DFT results

At the r2SCAN+rVV10 level, the (110) tetragonal HfTiMnRh surface in P4mm, #99 (slab thickness = 8.7 Å) (remark: doubtful) shows a work function of 4.25 eV.
At the r²SCAN level, the (111) cubic Ni2As surface in Fm-3m, #225 (slab thickness = 12.5 Å) shows a work function of 4.81 eV.
According to N12, the (010) triclinic LaPd8In2 surface in P-1, #2 (slab thickness = 6.2 Å) has a work function of 4.28 eV.
According to rMS-RPBEl, the (11-20) hexagonal TiPdGe surface in P-6m2, #187 (slab thickness = 10.6 Å) has a work function of 4.20 eV.
According to AM05, the (100) surface of BaMg2Ga6 in Immm (4.3 Å film) has a work function of 2.58 eV.
According to HSE06, the (010) monoclinic NbVC surface in C2/m, #12 (slab thickness = 4.5 Å) has a work function of 3.46 eV.
At the HSE06 level, the (111) Cu3Au-type Pt3Sn surface (slab thickness = 9.3 Å) shows a work function of 5.27 eV.
According to optB88-vdW, a slab cut parallel to the (010) plane of Sr3PdCu (roughly 8 angstroms thick, using the ordered phase's crystallographic axes, outermost strontium atoms replaced by calcium) has a work function of 3.08 eV.
According to r²SCAN, the (11-20) surface of Sc2BiS in R-3m (3.8 Å film) has a work function of 3.63 eV.
According to GGA-PBEsol, a slab cut parallel to the (100) plane of Hf5C4N (slab thickness ca. 11 Å, Miller indices {310} referred to the underlying cubic lattice) has a work function of 3.57 eV.
At the vdW-DF3-opt2 level, a slab cut parallel to the (010) plane of Sc3In2Se6 (roughly 12 angstroms thick, using the ordered phase's crystallographic axes, outermost indium atoms replaced by bismuth) shows a work function of 4.46 eV.
According to HSE06, the (110) cubic Ti3Ru surface in Fm-3m, #225 (slab thickness = 11.0 Å) (remark: doubtful: the cells may be in different spin or electronic states, so their differences needn't come from the stated change) has a work function of 4.04 eV.
At the SG4 level, the (10-10) hexagonal La6InSn2 surface in P-62m, #189 (slab thickness = 22.6 Å) shows a work function of 2.62 eV.
According to HSE06, the (100) tetragonal Fe3PtNi3 surface in I4mm, #107 (slab thickness = 6.4 Å) (remark: doubtful: the cell's symmetry or starting geometry may have kept it from a lower structure) has a work function of 4.15 eV.
According to rVV10, a slab cut parallel to the (100) plane of MgSnP (roughly 9 angstroms thick, using the ordered phase's crystallographic axes, outermost magnesium atoms replaced by cadmium) has a work function of 4.13 eV.
At the HSE12s level, a slab cut parallel to the (100) plane of Co3Si (approx. thickness 8 Å, Fe instead of the outermost Co) (remark: doubtful: the cells may differ in a second way, such as a distortion that only some of them made, so their differences needn't come from the stated change) shows a work function of 4.45 eV.
According to vdW-DF, the (0001) rhombohedral Mg2Sc2Ag3 surface in R-3m, #166 (slab thickness = 21.3 Å) has a work function of 3.14 eV.
At the r²SCAN level, the (11-20) rhombohedral Co3PdNi surface in R3m, #160 (slab thickness = 7.6 Å) shows a work function of 4.41 eV.
According to BEEF-vdW, the (010) orthorhombic Ta5Cr surface in Cmmm, #65 (slab thickness = 13.6 Å) has a work function of 4.93 eV.
According to GGA-PBEsol, a slab cut parallel to the (100) plane of TiIrAu (thickness ≈ 13 Å, indices referred to the ordered cell) has a work function of 4.87 eV.
According to r²SCAN, a slab cut parallel to the (100) plane of Pt2Pd2Sn (thickness ≈ 9 Å, indexed as {100} in the underlying tetragonal cell, Cu substituted for the outermost Pd) has a work function of 4.79 eV.
According to GGA-PBEsol, the (11-20) surface of BaIr in P63/mmc (10.5 Å film) has a work function of 2.46 eV.
At the GGA-PBEsol level, the (11-20) surface of SrCaZn2Sn2 in P3m1 (7.0 Å film) shows a work function of 3.75 eV.
According to GGA-PBEsol, the (110) full-Heusler MnCo2Al surface (slab thickness = 6.0 Å) has a work function of 4.79 eV.
According to GGA-PBEsol, the (100) surface of Pt4CuGa in C2/m (22.0 Å film) has a work function of 5.66 eV.
At the LDA level, the (11-20) rhombohedral Ba2AgSi surface in R3m, #160 (slab thickness = 4.6 Å) shows a work function of 1.82 eV.
According to r²SCAN, the (100) tetragonal SrRu2GeAs surface in I4mm, #107 (slab thickness = 8.5 Å) has a work function of 3.93 eV.
According to rev-vdW-DF2, a 2D sheet of rhombohedral Zn2In2S5 in R3m, #160 (2 ML) (remark: doubtful) has a work function of 7.19 eV.
At the r2SCAN+SOC level, the (001) tetragonal TaNb2 surface in I4/mmm, #139 (slab thickness = 19.7 Å) shows a work function of 3.62 eV.
At the HSE06 level, the (110) tetragonal RhNi4Al5 surface in P4/mmm, #123 (slab thickness = 6.1 Å) shows a work function of 4.82 eV.
According to LDA, the (110) orthorhombic CuAl5 surface in Pmmm, #47 (slab thickness = 6.7 Å) has a work function of 4.18 eV.
According to GGA-PBEsol, the (001) orthorhombic Y2Ge3 surface in Immm, #71 (slab thickness = 8.3 Å) has a work function of 2.37 eV.